{"formula": "Hf₆C₂N₅", "sg": "No. 12", "xc": "r²SCAN", "αV/3 at 300 K (r2SCAN, full QHA) [×10⁻⁶ K⁻¹]": 6.5, "fraction of the positive contribution to thermal expansion canceled by modes with negative Grüneisen parameters at 300 K (r2SCAN) [%]": 0.00}
{"formula": "Ta₄AsSe", "sg": "No. 51", "xc": "r2SCAN+rVV10", "E_form [eV per atom]": -0.5}
{"formula": "(102)-oriented CuBe₂InTe₄ surface", "sg": "No. 121", "xc": "r2SCAN+rVV10", "γ_surf [J/m^2]": 0.5}
{"formula": "(111̄)-oriented ScIn₂₂MoSe₃₀S₆ surface", "sg": "No. 8", "xc": "r2SCAN+rVV10", "γ_surf [J/m^2]": 0.5}
{"formula": "BaZr5TlN", "sg": "Pmmn", "xc": "PBEsol", "cell volume per atom [A^3/atom]": 24}
{"formula": "Pt₇Cu₃Al₂", "sg": "No. 12", "xc": "r²SCAN", "calculated band gap Eg [eV]": 0.0}
{"formula": "(110)-oriented cubic zirconium tungstate surface", "sg": "No. 198", "xc": "r²SCAN", "γ_surf [J/m^2]": 0.7}
{"formula": "(0001)-oriented Zr₆Hg₆C₅ surface", "sg": "No. 164", "xc": "r²SCAN", "remark": "on (0001), next to Hg", "r2SCAN H₂(g) dissociative chemisorption barrier [eV]": 1.78, "H₂ dissociated-state energy with the fragments next to each other (r2SCAN meta-GGA) [eV]": 1.42, "r²SCAN transition state energy for dissociative chemisorption of H₂ [eV]": 1.78}
{"formula": "AgIn3Te2Se3", "sg": "P1", "xc": "r2SCAN+rVV10", "shear modulus G [GPa]": 15, "tensile modulus [GPa]": 40}
{"formula": "Li₄Ba₆Sr₆Ag₂Sc₆Hf₃O₂₄Te₆", "sg": "No. 22", "xc": "HSE06", "calculated smallest valence-to-conduction band separation at the same k-point [eV]": 3.08, "calculated band gap with SOC [eV]": 2.78}
{"formula": "MnCo₄Ga₃", "sg": "No. 47", "xc": "r²SCAN", "bulk modulus B0 [GPa]": 170}
{"formula": "AgCu₂TaTe₄", "sg": "No. 111", "xc": "HSE06", "calculated smallest valence-to-conduction band separation at the same k-point [eV]": 2.25, "calculated band gap with SOC [eV]": 1.54}